LAK gives Ba₂OSnSr [P4/mmm] (remark: doubtful: the cell and its end members may not have kept one structure) a formation energy referenced to the Pm3̄m phases of Ba₃SnO and Sr₃SnO of 24.91 meV/atom.
optB88-vdW predicts that GePb₄Se₃Te₂ [R3m] has an average electron effective mass of 0.15 m_e.
hybrid DFT (HSE06) predicts that InO₃Sc [R3c] (on the lattice of YScO3) has a calculated E_gap of 4.05 eV.
DFT (LDA) predicts that CCdN₂ [R3̄m] has a calculated E_gap of 2.21 eV.
hybrid DFT (HSE06) predicts that FeO₆Sr₂Ta [Fm3̄m] (remark: not the ground state) has a calculated density of 6.727 g/cc, a mean nearest-neighbor separation of 2.142 Å, a cell parameter a of 7.946 Å and an average distance from Sr to its 12 nearest neighbors of 2.809 Å.
hybrid DFT (HSE06) gives CoMnRuSn [Pmmm] a calculated E_gap of 0.00 eV.
DFT (r2SCAN) gives BeSeTeZn [P3m1] (at 1 GPa) a calculated min. direct gap of 1.883 eV.
vdW-DF-C09 gives Ni₃SiZn₃ [R3̄m] (on the lattice of Ni3Zn3Ga) (remark: doubtful) an electronic density of states near the Fermi level (within about 0.2 eV) of 0.477 states/eV per atom.